Calculated properties

- amorphous InGaZnO4 with a low mass density of 5.53 g cm⁻³, Zn atom (bonded to 4 O at 1.93 to 2.09 Å), pristine, quenched model 8: HSE06 on r2SCAN geometries (remark: such values missed their lab check; a learned potential made the glass) ⁶⁷Zn quadrupolar coupling constant C_Q 28.1 MHz